crystal, system, functional, remark, NQCC C_Q for ¹⁷O [MHz], η (EFG)
a-InGaZnO4, "O atom (bonded to 3 Ga and 1 Zn; 3.86 Å from the defect) at interstitial H (charge -1; as a hydroxyl; nearest metals Ga at 2.3 Å, In at 2.4 Å, Ga at 2.4 Å, Ga at 2.6 Å and In at 3.0 Å)", r2SCAN, "such values missed their lab check; a learned potential made the glass; metals trap two of the electrons, and in HSE06 such forms are almost never as stable as charge +1; includes a lasting rearrangement of the glass", -3.10, 0.34